Calculated properties

According to r2SCAN on HSE06 geometries, a Ge–Mn defect pair (Ge_Ga–Mn_Ga) in GaN (charge 0, spin 5/2, about C1 symmetry, nucleus: Ga with 4 N at 1.90 to 1.96 Å, 3.18 Å from the atom with the most spin) has a quadrupole coupling eQVzz/h of ⁶⁹Ga of -11.7 MHz and a net spin on the atom (in its Voronoi cell) of 0.012 electrons.